Q: What does optB88-vdW//r2SCAN+rVV10 give for the reaction HfCp(OMe)3 → C8H13HfO3* + H* (by C-H scission; HfCp(OMe)3 = (cyclopentadienyl)trimethoxohafnium) at a full inhibitor layer of butanethiol (bound by BuSH → C4H9* + S* + ½ H2; 2.7 per nm²) on clean W(110) surface (cell footprint 1.48 nm²) (remark: not checked against measurements)?
A: The transition-state energy (relative to the separated reactants) is 0.13 eV, the activation barrier (from the adsorbed state) is 1.19 eV, the shift of the transition-state energy by the inhibitor (inhibited less uninhibited surface, each at its best site) is 2.56 eV and the reaction energy (from the separated reactants to the adsorbed products) is -1.03 eV.

Q: What does optB88-vdW//r2SCAN+rVV10 give for the reaction [C5H5N]* + Ru(chd)(CO)3 → [C5H5N]Ru(chd)(CO)2* + CO (Ru(chd)(CO)3 = tricarbonyl(1,3-cyclohexadiene)ruthenium) at a full inhibitor layer of pyridine (bound by pyridine → pyridine*; 2.5 per nm²) on bare Ru(0001) (1.57 nm² cell) (remark: not checked against measurements)?
A: The transition-state energy (relative to the separated reactants) is 0.87 eV, the activation barrier (from the adsorbed state) is 1.65 eV, the reaction energy (from the separated reactants to the adsorbed products) is 0.43 eV and the reaction energy (from the separated reactants to the separated products) is 0.63 eV.

Q: What does ωB97M-V//r2SCAN+rVV10 give for the reaction [C4H9O3P]H* + Ru(EtCp)2 → [C4H9O3P]Ru(EtCp)* + EtCpH (Ru(EtCp)2 = bis(ethylcyclopentadienyl)ruthenium) at a full inhibitor layer of butylphosphonic acid (bound by BuPO3H2 + OH* → PC4H10O3* + H2O; 0.7 per nm²) on methylated amorphous SiO2 (a model of SiOCH), with 2.8 Si-CH3 and 1.4 OH per nm² (1.45 nm² cell) (remark: not checked against measurements; one patch of a glass that a learned potential made; the slab may have a lower form)?
A: The transition-state energy (relative to the separated reactants) is 1.54 eV, the activation barrier (from the adsorbed state) is 2.51 eV, the reaction energy (from the separated reactants to the adsorbed products) is 0.40 eV and the reaction energy (from the separated reactants to the separated products) is 1.54 eV.

Task: estimate the optB88-vdW//r2SCAN+rVV10 result for the reaction [C2H3O2]* + HfCp(NMe2)3 → NMe2* + [C2H3O2]Hf(C5H5)(NMe2)2* (HfCp(NMe2)3 = (cyclopentadienyl)tris(dimethylamido)hafnium) at a full inhibitor layer of acetic acid (bound by AcOH + OH* → C2H3O2* + H2O; 6.7 per nm²), less one molecule per cell, on amorphous HfO2 surface bearing 6.7 OH groups per nm² (cell footprint 1.19 nm²) (remark: not checked against measurements; one patch of a glass that a learned potential made).
Answer: transition-state energy (relative to the separated reactants) 1.59 eV, activation barrier (from the adsorbed state) 2.60 eV and reaction energy (from the separated reactants to the adsorbed products) 0.99 eV

Q: What does r2SCAN+rVV10 give for the reaction N-H* + Ru(dmpd)2 → N-Ru(dmpd)* + Hdmpd (Ru(dmpd)2 = bis(2,4-dimethylpentadienyl)ruthenium) at a full inhibitor layer of acetic acid (bound by AcOH + NH2* → C2H3O2* + NH3; 4.3 per nm²), less one molecule per cell, on amorphous Si3N4 with 4.3 NH2 and 4.3 NH per nm² (1.16 nm² cell) (remark: not checked against measurements; a spectator ligand has slipped on or left its metal; its edge-sharing tetrahedra may be unusually reactive; one patch of a glass that a learned potential made; the slab has a lower form)?
A: The transition-state energy (relative to the separated reactants) is 2.19 eV, the activation barrier (from the adsorbed state) is 3.08 eV, the shift of the transition-state energy by the inhibitor (inhibited less uninhibited surface, each at its best site) is 1.90 eV and the reaction energy (from the separated reactants to the adsorbed products) is 1.16 eV.

Q: What does rev-vdW-DF2//r2SCAN+rVV10 give for the reaction MoO2Br2 → MoO2Br* + Br* at a full inhibitor layer of bis(dimethylamino)dimethylsilane (bound by SiMe2(NMe2)2 + H* → SiC4H12N* + C2H7N; 1.8 per nm²), less one molecule per cell, on amorphous Al2O3 surface bearing 7.2 OH groups per nm² (cell footprint 1.11 nm²) (remark: not checked against measurements; one patch of a glass that a learned potential made; the slab has a lower form)?
A: The transition-state energy (relative to the separated reactants) is 0.14 eV, the activation barrier (from the adsorbed state) is 1.37 eV, the shift of the transition-state energy by the inhibitor (inhibited less uninhibited surface, each at its best site) is 0.29 eV and the reaction energy (from the separated reactants to the adsorbed products) is -0.69 eV.

Task: estimate the rev-vdW-DF2//r2SCAN+rVV10 result for the reaction HfI4 → HfI3* + I* at a full inhibitor layer of acetylacetone (enol) (bound by Hacac → C5H7O2* + ½ H2; 2.7 per nm²) on clean Cu(111) surface (cell footprint 1.48 nm²) (remark: not checked against measurements; from a constrained structure, not a true saddle; the inhibitors move aside, over an unknown barrier; the top may be a constrained point on the way into the layer).
Answer: transition-state energy (relative to the separated reactants) -0.16 eV and shift of the transition-state energy by the inhibitor (inhibited less uninhibited surface, each at its best site) 1.82 eV

Q: What does HSE06-D3(BJ)//r2SCAN+rVV10 give for the reaction Ru(tmm)(CO)3 → Ru(tmm)(CO)2* + CO (Ru(tmm)(CO)3 = tricarbonyl(trimethylenemethane)ruthenium) at a full inhibitor layer of aniline (bound by aniline + OH* → C6H6N* + H2O; 2.7 per nm²) on amorphous TiO2 surface bearing 4.1 OH groups per nm² (cell footprint 1.46 nm²) (remark: not checked against measurements; from a constrained structure, not a true saddle; one patch of a glass that a learned potential made)?
A: The transition-state energy (relative to the separated reactants) is 0.95 eV, the activation barrier (from the adsorbed state) is 1.92 eV and the shift of the transition-state energy by the inhibitor (inhibited less uninhibited surface, each at its best site) is 0.15 eV.

Q: What does r2SCAN+rVV10 give for the reaction O-H* + Zr(NMe2)4 → O-Zr(NMe2)3* + HNMe2 (Zr(NMe2)4 = tetrakis(dimethylamido)zirconium) on hydroxylated monoclinic ZrO2 (-111) surface with a bridging OH density of 4.5 nm⁻² (cell footprint 1.33 nm²) (remark: this method missed its lab check on barriers; a lower path may exist)?
A: The transition-state energy (relative to the separated reactants) is -2.58 eV.

Q: What does rev-vdW-DF2//r2SCAN+rVV10 give for the reaction Hf(NMe2)4 → C8H23HfN4* + H* (by C-H scission; Hf(NMe2)4 = tetrakis(dimethylamido)hafnium) at a full inhibitor layer of butylphosphonic acid (bound by BuPO3H2 → PC4H10O3* + ½ H2; 5.9 per nm²), less one molecule per cell, on clean Mo(110) surface (cell footprint 1.54 nm²) (remark: not checked against measurements; a structure isn't fully relaxed; from a constrained structure, not a true saddle; the inhibitors move aside, over an unknown barrier; the reference layer relaxed to a lower form)?
A: The transition-state energy (relative to the separated reactants) is 7.08 eV, the activation barrier (from the adsorbed state) is 7.57 eV and the shift of the transition-state energy by the inhibitor (inhibited less uninhibited surface, each at its best site) is 9.90 eV.

Q: What does optB88-vdW//r2SCAN+rVV10 give for the reaction [C6H6N]* + MoO2Cl2 → Cl* + [C6H6N]MoO2Cl at a full inhibitor layer of aniline (bound by aniline + OH* → C6H6N* + H2O; 2.7 per nm²) on OH-terminated a-MoO3 (4.1 OH/nm²) as a model for molybdenum native oxide (cell footprint 1.46 nm²) (remark: not checked against measurements; an unconfirmed saddle; one patch of a glass that a learned potential made)?
A: The transition-state energy (relative to the separated reactants) is 0.25 eV and the activation barrier (from the adsorbed state) is 1.22 eV.

Q: What does r2SCAN on r2SCAN+rVV10 geometries give for the reaction Si-O + NH3 → Si-NH2 + H-O of one molecule with one Si-O bond in porous carbon-doped oxide (SiCOH) with a methyl-to-silicon ratio of 2:3 (Si27C18O45H54 supercell) (attack on Si bonded to 4 O, cleaving one typical 1.63 Å bond to O that bridges 2 Si at 137°) (remark: barely checked against measurements; the glass is a bond-switching model; probably about 0.2 eV too low, to judge by coupled cluster on molecules)?
A: The transition-state energy (relative to the free gas and the empty glass) is 1.81 eV and the activation barrier (from the molecule's lowest state beside the bond) is 1.44 eV.